{"formula": "HfSnMoS6", "case": "sheet", "xc": "AM05", "remark": "doubtful: the cell and its end members may not have kept one structure", "mixing energy relative to isostructural HfSn2S6 and HfMo2S6 sheets [meV atom⁻¹]": 37.70}